Computed values

crystal & case & theory & remark & result \\
\hline
amorphous HfO2 between TaN(001) electrodes with 4.8 more O per nm² & interstitial O (3.2 Å into the electrode from the electrode's outer plane; nearest its centre are O at 0.0 Å, Ta at 2.0 Å and Ta at 2.0 Å) in a stack & PBEsol on r²SCAN geometries & atoms' shifts narrowly missed their lab check; one small model of the interface; the stack has a lower, rebuilt form; includes a wider rearrangement of the stack & defect-induced initial-state Ta 4f binding-energy shift for one atom 2.0 Å from the defect center (lower-valued of 2 site types at that distance) 0.06 eV; mean initial-state Ta 4f core-level shift (CLS) in binding energy due to the defect for 2 atoms at 2.0 Å from its centre (higher in value of 2 inequivalent sets there) 0.26 eV; defect-induced Ta 4f BE shift in the initial-state approximation (one atom, 2.1 Å from the defect center) -0.59 eV; defect-induced initial-state N 1s binding-energy shift averaged over 2 atoms 2.3 Å from the defect center -1.10 eV; defect-induced initial-state N 1s binding-energy shift for one atom 2.4 Å from the defect center (lower-valued of 2 site types at that distance) -1.01 eV; initial-state N 1s core-level shift (CLS) in binding energy due to the defect for a single atom at 2.4 Å from its centre (higher in value of 2 inequivalent sites there) -0.63 eV \\
bare 4H-SiC(11$\bar{2}$0) & etch step COF2(g) → CO (on 1 C) + 2 F (each on 1 Si) (COF2 breaking its C-F bond), 1.07 nm² cell & r²SCAN+rVV10 & not checked against measurements & adsorption energy before reaction (negative if bound) -0.38 eV; ΔE$_{rxn}$ (separated reactants → product) -5.03 eV \\
B substituting for Si at the metastable form of the coincidence interface of Si-terminated NiSi2(111) with N-terminated TiN(111) & one solute atom per 0.88 nm², matched at 7:12 surface cells, rotated by 10.9°, TiN strained by -2.8% and -2.8% & r2SCAN & not checked against measurements; an idealized interface, with no sites tried inside the TiN; the clean interface may be only metastable; the solute relaxes over 1 Å off that site & minimum segregation energy over all sites, relative to a substitutional site in bulk NiSi$_2$ (negative if bound) -1.33 eV \\
the gas-phase ligand exchange SiHCl3 + In(CH3)3 → SiCl3CH3 + InH(CH3)2 & - & transition-state theory with Eckart tunneling on ωB97M-V//ωB97X-D3(BJ) & not checked against measurements & log10 of the high-pressure-limit rate constant (cm³ molecule⁻¹ s⁻¹) at 100 °C -28.9; log10 of the high-pressure-limit rate constant (cm³ molecule⁻¹ s⁻¹) at 200 °C -26.1; log10 of the high-pressure-limit rate constant (cm³ molecule⁻¹ s⁻¹) at 300 °C -24.3; log10 of the high-pressure-limit rate constant (cm³ molecule⁻¹ s⁻¹) at 400 °C -23.0 \\
the reaction 2 AlH3(N(CH3)3)(g) + NiCp(NO)(g) → NiAl(s) + AlCp(g) + 2 N(CH3)3(g) + 1/2 H2(g) + NH3(g) + H2O(g) & - & r²SCAN+rVV10//rev-vdW-DF2 & this method missed its lab check, putting depositions too far uphill & reaction energy (electronic) -3.92 eV; free energy of reaction, ΔG$_r$, at 200 °C and a partial pressure of 1 bar for each gas -5.23 eV; free energy of reaction, ΔG$_r$, at 300 °C and a partial pressure of 1 bar for each gas -5.56 eV; free energy of reaction, ΔG$_r$, at 400 °C and a partial pressure of 1 bar for each gas -5.89 eV \\
fluorinated monoclinic HfO2(001), with 7.6 bridging F per nm², then modified (added HF: 0.9 per nm²) & recoil ejection of OH from the surface, kick along the outward normal to the group OH as a whole, which has 2 O-Hf bonds to the surface and whose O lies 0.96 Å below the highest atom, 1.06 nm² cell at 0 K, one trajectory after a recoil of 7.634 eV & r²SCAN molecular dynamics & - & instantaneous restoring force experienced by the OH moiety at time 5.96 fs 4.42 eV/Å; instantaneous restoring force experienced by the OH moiety at time 12.97 fs 4.19 eV/Å; instantaneous restoring force experienced by the OH moiety at time 21.56 fs 2.72 eV/Å; instantaneous restoring force experienced by the OH moiety at time 33.56 fs 0.92 eV/Å; instantaneous restoring force experienced by the OH moiety at time 46.82 fs 0.66 eV/Å; instantaneous restoring force experienced by the OH moiety at time 63.74 fs 0.32 eV/Å \\
protonolysis reaction SiCl(CH$_3$)$_2$(OH)(g) + H$_2$O(g) → SiCl(CH$_3$)(OH)$_2$(g) + CH$_4$(g) & - & PW6B95-D3(BJ)//ωB97X-D3(BJ) & the same calculation in ωB97M-V missed its lab check on activation energies & activation enthalpy at 298 K relative to the separated reactants on the singlet surface 157.6 kJ/mol \\
gaseous Mo(NtBu)H2 & name: (tert-butylimido)dihydridomolybdenum & G0W0@ωB97X-D3(BJ)//ωB97X-D3(BJ) & not checked against measurements & E$_B$ of occupied level 1 (numbered from the HOMO, degenerate levels grouped) 8.4 eV; E$_B$ of occupied level 2 (numbered from the HOMO, degenerate levels grouped) 8.7 eV; E$_B$ of occupied level 3 (numbered from the HOMO, degenerate levels grouped) 9.2 eV; E$_B$ of occupied level 4 (numbered from the HOMO, degenerate levels grouped) 10.7 eV; E$_B$ of occupied level 5 (numbered from the HOMO, degenerate levels grouped) 11.0 eV; E$_B$ of occupied level 6 (numbered from the HOMO, degenerate levels grouped) 11.2 eV \\